Simulation summary

BaCuAl$_{2}$ in R3m; DFT (r2SCAN); reflectance (450 nm) 44 %; reflectance (550 nm) 50 %; reflectance (633 nm) 45 %; reflectance (650 nm) 45 %
Rh$_{2}$MnIn in P4/mmm; DFT (r2SCAN); nearest neighbours (Rh–Mn) 2.67 Å; nearest neighbours (Rh–In) 2.75 Å